Crystal, Space group, Theory, Result, experiment
pyrochlore Lu2Ti2O7, Fd-3m, r2SCAN, density 7.38 g/cm³; energy above competing phases 17 meV/atom; cohesive energy 7.02 eV/atom, density = 7290 kg/m³
Dy2Fe17C3, R-3m, r2SCAN, density 7.95 g/cm³; energy above competing phases 46 meV/atom; states at Fermi level 0.51 per eV per atom, -
Ir2Nb2Pr, I4/mmm, r2SCAN, density 11.23 g/cm³; energy above competing phases -42 meV/atom; states at Fermi level 0.60 per eV per atom, -
alpha-W, -, r2SCAN, density 19.22 g/cm³; energy above competing phases -3 meV/atom; cohesive energy 7.99 eV/atom; states at Fermi level 0.37 per eV per atom, "density = 19.3 g/cm³ (bulk), cohesive energy = 8.8 eV per atom (sublimation energy)"
Ni4HfLi, F-43m, r2SCAN+rVV10, density 9.42 g/cm³; energy above competing phases 29 meV/atom; cohesive energy 4.97 eV/atom; states at Fermi level 0.80 per eV per atom, -
Sn2MnI6, C2/m, optB88-vdW, density 5.42 g/cm³; energy above competing phases 19 meV/atom, -
InAsTe2, R-3m, r2SCAN+rVV10, density 6.57 g/cm³; energy above competing phases 164 meV/atom; cohesive energy 2.78 eV/atom; states at Fermi level 0.12 per eV per atom, -
Cu3Au-type Pt3Sc, -, revTPSS, density 16.92 g/cm³; states at Fermi level 0.73 per eV per atom, -